DFT results

| compound | space group | case | theory | remark | result |
|---|---|---|---|---|---|
| Co2AlSi2 | P-3m1, trigonal | substitutional Ge impurity at the Co site (GeCo), 1 in every 12 substituted | TM | doubtful: it includes the strain energy of another functional's geometry | substitution energy 3.0 eV |
| V2ZnN | R-3m, rhombohedral | neutral vanadium on the Zn site, 28-atom host supercell | r²SCAN | - | density of states within about 0.4 eV of the Fermi level 0.594 states/eV per atom |
| orthorhombic lanthanum yttrium oxide | Pnma, orthorhombic | substitutional Ca impurity at the Y site (CaY), 1 in every 8 substituted | HSE06 | doubtful: the k-mesh, or the interpolation on it, may be too coarse | theoretical widest gap near the Fermi level 6.131 eV; theoretical gap between filled and empty levels 0.000 eV |
| Pt6Cu5Al(010) surface | Cmmm, orthorhombic | 17.6 Å thick | r2SCAN+SOC | - | work function 5.1 eV |
| Fe5Pt2PdNi2 | P4/mmm, tetragonal | - | HSE06 | - | density of states within about 0.2 eV of the Fermi level 0.423 states/eV per atom; spin polarisation near the Fermi level -51.45 %; largest spin moment on one atom 3.405 μB |
| AgCu4Zn5 | P4/mmm, tetragonal | - | vdW-DF3-opt1 | doubtful: it includes the strain energy of another functional's geometry | energy of formation -0.1 eV/atom |
| Ga3AlP3As | Pm, monoclinic | - | PET-OMAD-S (machine-learned potential) | - | bulk modulus 75 GPa |
| CuIrGeS4 | Imma, orthorhombic | neutral S monovacancy (VS) (next to 1 Cu, 1 Ge and 2 Ir), 28-atom supercell, referenced to the pure elements | r²SCAN | - | defect formation energy 3.3 eV |
| Mg3Cu8In | Cm | neutral Cu vacancy (site 6 of 6), 36-atom cell | BEEF-vdW | - | density of states within about 0.4 eV of the Fermi level 0.380 states/eV per atom |
| K3NaH4 | Pm-3m, cubic | - | LDA | - | shear modulus (Hill average) 13.89 GPa; Young's modulus (Hill average) 33.56 GPa; Poisson's ratio (Hill average) 0.208; longitudinal speed of sound in a polycrystal 4.862 km/s; transverse speed of sound in a polycrystal 2.953 km/s; elastic Debye temperature 365.3 K |
| Li3NbO4 | I-43m | Hf substituting for Nb, 1 in 4 | LDA | - | net spin moment of the cell 0.998 μB; largest spin moment on one atom 0.147 μB |
| Hf2S3 | C2/m | (010) surface, 10.6 Å film | r²SCAN | - | surface energy 0.8 J/m2 |